First-principles data

r²SCAN+U gives Ag1 Ni1 O6 Pd2 in C2/m (temp. 600 K) a median speed of the phonons responsible for heat conduction along the easiest heat-flow direction of 2.8 km/s and a median τ$_{ph}$ (heat carriers, highest-κ direction) of 1.3 ps. r²SCAN+rVV10 predicts that K2 P2 Si1 in Ibam (temp. 300 K) has a median speed of the phonons responsible for heat conduction along the easiest heat-flow direction of 3.5 km/s and a median τ$_{ph}$ (heat carriers, highest-κ direction) of 3.2 ps. r²SCAN+U gives α-NaMnO2 in C2/m (at 300 K) a median speed of heat-carrying phonons along the lowest-κ direction of 2.5 km/s and a median relaxation time of heat-carrying phonons along the lowest-κ direction of 6.6 ps. r²SCAN+rVV10 predicts that Cu1 Rb1 S3 Th1 in Cmcm (temp. 300 K) has a median speed of heat-carrying phonons along the lowest-κ direction of 1.3 km/s and a median relaxation time of heat-carrying phonons along the lowest-κ direction of 24 ps. r²SCAN+rVV10 predicts that Hf1 Se6 Zr2 in P$\bar{3}$m1 (temp. 300 K) has a median speed of the phonons responsible for heat conduction along the easiest heat-flow direction of 2.1 km/s and a median τ$_{ph}$ (heat carriers, highest-κ direction) of 15 ps. r²SCAN+rVV10 predicts that NaTbSe2 in R-3m (at 600 K) has a median speed of the phonons responsible for heat conduction along the easiest heat-flow direction of 1.4 km/s and a median τ$_{ph}$ (heat carriers, highest-κ direction) of 5.3 ps. r²SCAN gives KNpN2 in C2/m (at 300 K) a median speed of the phonons responsible for heat conduction along the easiest heat-flow direction of 2.3 km/s and a median τ$_{ph}$ (heat carriers, highest-κ direction) of 8.5 ps. r²SCAN+rVV10 gives Ba1 Mg2 Sb2 in I4/mmm (temp. 600 K) a median speed of the phonons responsible for heat conduction along the easiest heat-flow direction of 1.4 km/s and a median τ$_{ph}$ (heat carriers, highest-κ direction) of 1.5 ps. r²SCAN gives Ba2Cu3O5 in Cmmm (at 300 K) a median speed of the phonons responsible for heat conduction along the easiest heat-flow direction of 2.3 km/s and a median τ$_{ph}$ (heat carriers, highest-κ direction) of 5.9 ps. r²SCAN predicts that CdSb2O6 in P-31m (at 300 K) has a median speed of the phonons responsible for heat conduction along the easiest heat-flow direction of 2.3 km/s and a median τ$_{ph}$ (heat carriers, highest-κ direction) of 15 ps. r²SCAN gives BaYAgS3 in Cmcm (at 600 K) a median speed of the phonons responsible for heat conduction along the easiest heat-flow direction of 2.0 km/s and a median τ$_{ph}$ (heat carriers, highest-κ direction) of 2.5 ps. r²SCAN predicts that BaTa2O6 in P-31m (at 600 K) has a median speed of heat-carrying phonons along the lowest-κ direction of 1.3 km/s and a median relaxation time of heat-carrying phonons along the lowest-κ direction of 3.5 ps. r²SCAN predicts that YPS in Pnma (at 300 K) has a median speed of heat-carrying phonons along the lowest-κ direction of 2.3 km/s and a median relaxation time of heat-carrying phonons along the lowest-κ direction of 12 ps. r²SCAN predicts that Mg2 O4 Pd1 in Cmmm (temp. 300 K) has a median speed of heat-carrying phonons along the lowest-κ direction of 3.1 km/s and a median relaxation time of heat-carrying phonons along the lowest-κ direction of 17 ps. r²SCAN+U predicts that FeAu3O6 in C2/m (at 300 K) has a median speed of the phonons responsible for heat conduction along the easiest heat-flow direction of 2.5 km/s and a median τ$_{ph}$ (heat carriers, highest-κ direction) of 20 ps. r²SCAN gives Zr2Se in Pnnm (at 300 K) a median speed of the phonons responsible for heat conduction along the easiest heat-flow direction of 1.8 km/s and a median τ$_{ph}$ (heat carriers, highest-κ direction) of 12 ps. r²SCAN+U+rVV10 gives Mn1 O8 S2 in C2/m (temp. 300 K) a median speed of heat-carrying phonons along the lowest-κ direction of 1.2 km/s and a median relaxation time of heat-carrying phonons along the lowest-κ direction of 4.3 ps. r²SCAN+rVV10 predicts that Se3 Zr1 in P2$_1$/m (temp. 600 K) has a median speed of heat-carrying phonons along the lowest-κ direction of 1.5 km/s and a median relaxation time of heat-carrying phonons along the lowest-κ direction of 29 ps. r²SCAN+rVV10 predicts that P2 S6 Sn1 in R3 (temp. 600 K) has a median speed of the phonons responsible for heat conduction along the easiest heat-flow direction of 2.3 km/s and a median τ$_{ph}$ (heat carriers, highest-κ direction) of 11 ps. r²SCAN predicts that La1 Mg2 N4 V1 in Pmn2$_1$ (temp. 300 K) has a median speed of the phonons responsible for heat conduction along the easiest heat-flow direction of 2.6 km/s and a median τ$_{ph}$ (heat carriers, highest-κ direction) of 23 ps. r²SCAN gives B5 Cu1 O10 Tm1 in Ibam (temp. 300 K) a median speed of heat-carrying phonons along the lowest-κ direction of 2.3 km/s and a median relaxation time of heat-carrying phonons along the lowest-κ direction of 7.1 ps. r²SCAN predicts that Ge3 S4 Sr1 in Pm (temp. 300 K) has a median speed of the phonons responsible for heat conduction along the easiest heat-flow direction of 1.5 km/s and a median τ$_{ph}$ (heat carriers, highest-κ direction) of 3.9 ps. r²SCAN predicts that Tb2Ti2O5S2 in I4/mmm (at 300 K) has a median speed of heat-carrying phonons along the lowest-κ direction of 2.9 km/s and a median relaxation time of heat-carrying phonons along the lowest-κ direction of 44 ps. r²SCAN gives NaCrSe2 in R-3m (at 300 K) a median speed of the phonons responsible for heat conduction along the easiest heat-flow direction of 1.8 km/s and a median τ$_{ph}$ (heat carriers, highest-κ direction) of 9.1 ps.